Calculated properties

## PtCuAl4 (space group No. 166), (11-20) surface, 8.2 Å thick
PET-OMAD-S (machine-learned potential) results
surface energy σ: 1.4 J m⁻²

## PdSe2 (space group No. 205), (010) surface, 9.4 Å thick
PBE results
remark: doubtful
electronic density of states near the Fermi level (within about 0.2 eV): 0.474 states/eV per atom

## GeSi5 (space group No. 44), (010) surface, d_slab = 17.4 Å, hydrogen termination
PBEsol results
theoretical VBM–CBM gap: 0.7 eV

## HfTiN2 (space group No. 123), point defect Sc_{Ti}, 1/8 substitution
PBEsol results
lattice parameter along the a axis: 3.102 Å
c-axis length: 4.377 Å
⟨dNN⟩ (dopant site, 6-fold coordination): 2.221 Å
atomic volume change ΔΩ/Ω0: 0.818 %